DFT results

According to DFT-PBEsol, MgLaZnIn2 (space group I-4m2) (remark: without LO-TO splitting) has a highest optical phonon frequency at Γ of 245 1/cm. At the DFT-PBEsol level, YScAu4 (space group C2/m) shows a theoretical E_gap of 0.00 eV. At the SOGGA level, NbWAl (space group I4mm) (at the lattice parameters of VWAl) shows a product of resistivity and electron mean free path in the ab plane of 14.24 10⁻¹⁶ Ω m² and a ρλ along the c-axis of 10.74 10⁻¹⁶ Ω m². At the r²SCAN+rVV10 level, InFeF6 (space group P-1) (under uniaxial strain of -1.5% in the [11-20] direction) shows a mean atomic volume of 12.8 A^3/atom. According to PET-OMAD-S (machine-learned potential), HfSn2PtS8 (space group C2/m) (+1.5% biaxial strain in the (100) plane) has a minimum optical phonon frequency ω_min at the Γ point (imaginary modes negative) of -38.29 1/cm. At the HSE06+BSE level, Mg5ZnO6 (space group P-3m1) (+1.5% (0001) biaxial strain) shows a lowest direct exciton binding energy of 0.656 eV and a 589 nm refractive index with excitonic contributions included of 1.904. According to DFT (r2SCAN), Bi2SiO5 (space group Cmc21) has a minimum optical phonon frequency ω_min at the Γ point (imaginary modes negative) of 55.51 1/cm, an average high-frequency dielectric constant of 4.551 and a directionally averaged long-wavelength refractive index of 2.133. According to DFT-PBEsol, MgZnInSn (space group P3m1) has a ⟨ρλ⟩ (orientational average) of 11.85 10⁻¹⁶ Ω m², a product of resistivity and electron mean free path in the ab plane of 13.29 10⁻¹⁶ Ω m², a ρλ along the c-axis of 9.729 10⁻¹⁶ Ω m², a VRH Poisson's ratio of 0.361, a longitudinal wave velocity of the polycrystalline aggregate of 3.342 km s⁻¹ and a polycrystalline transverse sound velocity of 1.557 km s⁻¹. At the rVV10 level, Zr3SeTe5 (space group P3m1) (-1.6% biaxial strain in the (0001) plane) (remark: without LO-TO splitting) shows a highest optical phonon frequency at Γ of 225 1/cm. According to optB88-vdW, ordered Hf0.5Zr0.5Br4 (space group P2) has a mean atomic volume of 32.0 A^3/atom. At the vdW-DF-cx level, NbZr3Ti2N6 (space group P-3m1) (remark: doubtful: it includes the strain energy of another functional's geometry) shows a formation energy of -2.05 eV atom⁻¹. According to DFT-PBEsol, TaSi2C3 (space group P3m1) (under uniaxial strain of -1% in the [0001] direction) has a minimum optical phonon frequency ω_min at the Γ point (imaginary modes negative) of 84.07 1/cm. According to DFT-PBEsol, CuAsSe (space group P-3m1) has a theoretical E_gap of 0.00 eV. At the DFT (r2SCAN) level, Co3Si (space group P6_3/mmc) (under uniaxial strain of -2.4% in the [0001] direction) shows a minimum optical phonon frequency ω_min at the Γ point (imaginary modes negative) of 32.73 1/cm. According to DFT-PBEsol, CaMgPt2Al (space group I-4m2) has a bulk elastic modulus of 97 GPa. According to PET-OMat-S (machine-learned potential), CoPt3 (space group Pm-3m) (+1.5% (001) biaxial strain) has a minimum optical phonon frequency ω_min at the Γ point (imaginary modes negative) of 96.00 1/cm. At the r²SCAN+D3(BJ) level, HfTi2Te6 (space group P-31m) shows a minimum optical phonon frequency ω_min at the Γ point (imaginary modes negative) of 69.03 1/cm. At the PET-OMAD-S (machine-learned potential) level, MgCu2Zn4 (space group I4/mmm) (remark: without LO-TO splitting) shows a highest optical phonon frequency at Γ of 271 1/cm. According to hybrid DFT (HSE06), Ca3SnPb2Te6 (space group C2/m) has an enthalpy of mixing ΔH_mix from the P4/mmm end members CaSnTe2 and CaPbTe2 of 0.426 meV/atom. At the PET-OMat-S (machine-learned potential) level, Ti4CrC4 (space group I4/m) shows a formation energy of -0.72 eV atom⁻¹. According to PET-OMAD-S (machine-learned potential), ordered Hg0.5Zn0.5SnP2 (space group I-4) has a shear modulus (VRH average) of 32.66 GPa, a Hill-averaged Young's modulus of 84.42 GPa, an elastic tensor component C11 of 95.52 GPa, an elastic tensor component C12 of 54.08 GPa, an elastic tensor component C13 of 53.65 GPa and an elastic tensor component C33 of 96.55 GPa. According to DFT (r2SCAN), LuTiN2 (space group R-3m) has a density of states N(E) averaged over approximately EF ± 0.2 eV of 0.336 states/eV per atom, a Fermi-surface average of vF of 5.645 10⁵ m/s, a direction-averaged Drude plasma frequency of 5.416 eV, a ħω_p,ab of 5.336 eV, a c-axis Drude plasma frequency of 5.573 eV and a ⟨ρλ⟩ (orientational average) of 10.62 10⁻¹⁶ Ω m². At the evGW@r²SCAN level, Si2Se3O (space group C2) shows a theoretical E_gap of 4.60 eV. According to DFT-PBEsol, Na3Sr3P2Sb (space group P-62m) has a CBM effective mass of 0.19 m_e.